Simulation summary

| Formula | Space group | Functional | Volume [Å³/atom] |
|---|---|---|---|
| Ge₂ZrNbO₆ | P4/mmm | LDA | 13 |